## Cu (#225), vacancy-mediated cadmium diffusion, occupying the Cu lattice site, associated with a missing Cu atom
r2SCAN results
Bader atomic charge of cadmium in the transition-state configuration: 0.22 e
Cd magnetic moment at the saddle point: 0 μ_B
relaxation volume at the saddle point: 6.0 Å³
shortest Cd–Cu separation in the transition-state geometry: 2.55 Å

## AlMo₃ (#223), vacancy-mediated cadmium diffusion, occupying the Mo lattice site, associated with a missing Mo atom
r2SCAN results
Bader atomic charge of cadmium in the transition-state configuration: -0.49 e
Cd magnetic moment at the saddle point: 0 μ_B
relaxation volume at the saddle point: 4.3 Å³
shortest Cd–Mo separation in the transition-state geometry: 2.65 Å
shortest Cd–Al separation in the transition-state geometry: 2.69 Å

## one Cd atom on free-standing monolayer 1T-HfS2 with one S vacancy in the upper face, where it lands from above
r2SCAN+rVV10 results
Bader charge on the Cd atom: 0.16 e
Hirshfeld magnetic moment of Cd: 0.00 μ_B
total spin moment of the cell: 0.0 μ_B
shortest Cd–Hf interatomic distance: 3.15 Å

## RhSi (#62), cadmium hopping between interstitial positions, short axis b, intermediate axis a, long axis c
r2SCAN results
Bader atomic charge of cadmium in the transition-state configuration: -0.09 e
Cd magnetic moment at the saddle point: 0 μ_B
relaxation volume at the saddle point: 25.3 Å³
shortest Cd–Si separation in the transition-state geometry: 2.31 Å
shortest Cd–Rh separation in the transition-state geometry: 2.54 Å

## TaC (Fm-3m), Cd migration by the interstitial mechanism
r2SCAN results
Bader atomic charge of cadmium in the transition-state configuration: 0.39 e
Cd magnetic moment at the saddle point: 0 μ_B
relaxation volume at the saddle point: 28.8 Å³
shortest Cd–C separation in the transition-state geometry: 1.97 Å
shortest Cd–Ta separation in the transition-state geometry: 2.32 Å